Calculations on the (403) face of AlTi2O5 (C2/m) with r²SCAN (remark: perhaps lowered by a distortion) yield a surface energy per unit area of 1.01 J/m2. Calculations on the (210) face of Co2GeAs (P2_1/c) (spin polarisation off) with r²SCAN yield a surface energy per unit area of 1.59 J/m2. Calculations on the (21-31) face of Sr2Rh12Sn7 (P-6) with GGA-PBEsol yield a surface energy per unit area of 1.45 J/m2. With r2SCAN+rVV10, we obtain for the (011) face of NbSb3O7 (P-1) a surface energy per unit area of 0.55 J/m2. With r²SCAN, we obtain for the (331) face of ordered Mg0.75Cd0.25Te (P-43m) a surface energy per unit area of 0.45 J/m2. Calculations on the (103) face of In4SnSe8 (P-4) with r2SCAN+rVV10 (remark: perhaps lowered by a distortion) yield a surface energy per unit area of 0.53 J/m2. Calculations on the (013) face of ZrMnSi (Pnma) with r2SCAN+rVV10 yield a surface energy per unit area of 2.38 J/m2. Calculations on the (10-2) surface of NbSbO5 (C2/c) with r²SCAN yield a surface energy per unit area of 0.95 J/m2. With r²SCAN, we obtain for the (11-24) surface of BaAgZn (P63/mmc) a surface energy per unit area of 0.57 J/m2. With r²SCAN, we obtain for the (017) face of Ca3Cu4Si4 (Immm) a surface energy per unit area of 1.07 J/m2. Calculations on the (001) face of LiZr2N3 (Cmcm) with r²SCAN yield a surface energy per unit area of 1.09 J/m2. Calculations on the (112) surface of BaPb2Bi2 (I4/mmm) with r2SCAN+rVV10 yield a surface energy per unit area of 0.38 J/m2. Calculations on the (10-10) face of Co2Si3 (P6_3/mmc) (spin polarisation off) with r²SCAN yield a surface energy per unit area of 1.79 J/m2. Calculations on the (001) surface of Ti3ZnB4 (Pmmm) with r²SCAN yield a surface energy per unit area of 2.10 J/m2. Calculations on the (110) face of CsSb2S4 (P-1) with r2SCAN+rVV10 yield a surface energy per unit area of 0.31 J/m2. Calculations on the (321) surface of ZrW7 (Im-3m) with r²SCAN yield a surface energy per unit area of 3.43 J/m2. With r²SCAN, we obtain for the (211) face of TiMo7 (Im-3m) a surface energy per unit area of 3.10 J/m2. Calculations on the (100) face of K2PdBi2 (Cmcm) with r2SCAN+rVV10 yield a surface energy per unit area of 0.37 J/m2. With GGA-PBEsol, we obtain for the (001) face of ε-Au3In a surface energy per unit area of 0.71 J/m2. With r²SCAN, we obtain for the (121) face of Sr2F5 (Ibam) a surface energy per unit area of 0.52 J/m2. With r²SCAN, we obtain for the (101) face of InAsTe3 (P2_1/m) a surface energy per unit area of 0.03 J/m2. With r²SCAN, we obtain for the (100) face of HfNb2Mo (Fm-3m) a surface energy per unit area of 2.31 J/m2. Calculations on the (112) face of NbNiGe2 (P4/nmm) with r²SCAN yield a surface energy per unit area of 1.69 J/m2. Calculations on the (001) surface of In2GeSe (I-42d) with r2SCAN+rVV10 yield a surface energy per unit area of 0.75 J/m2. Calculations on the (221) face of NaSr3 (Pm-3m) with r²SCAN yield a surface energy per unit area of 0.37 J/m2. With r2SCAN+U, we obtain for the (2-1-12) face of potassium nickel(IV) periodate (KNiIO6) (P312) (spin polarisation off) a surface energy per unit area of 0.70 J/m2. Calculations on the (001) face of ordered MgSiSb0.5P1.5 (C2) with r²SCAN yield a surface energy per unit area of 0.82 J/m2. With r²SCAN, we obtain for the (10-1) face of lithium ruthenate (Li2RuO3) (C2/m) a surface energy per unit area of 1.03 J/m2. With r2SCAN+rVV10, we obtain for the (102) face of In4As3Te (I-42m) a surface energy per unit area of 0.49 J/m2. Calculations on the (100) face of LiNd2OsO6 (P2_1/c) with r²SCAN yield a surface energy per unit area of 1.18 J/m2. Calculations on the (112) face of BaAg3Al5 (Cmcm) with r²SCAN yield a surface energy per unit area of 0.94 J/m2. With r²SCAN, we obtain for the (110) surface of LuOs2Al10 (Cmcm) a surface energy per unit area of 1.64 J/m2.